Simulation summary

Compound; Symmetry; System; Theory; Remark; Surface energy per unit area [J/m²]
Zn3Ni4Mn2 (100); C2/m; thickness t = 11.2 Å; PET-OMat-S (machine-learned potential); -; 1.79
CrAlF6; R-3; (11-20) surface, 12.4 Å film; DFT-PBEsol; -; 0.93
Y2CuTe; Cmcm; (010) surface, 11.2 Å film; WC; doubtful: it includes the strain energy of another functional's geometry; 0.37
Cd3ZnSTe3; R3m; (11-20) surface, 11.0 Å film; optPBE-vdW; doubtful: it includes the strain energy of another functional's geometry; 0.31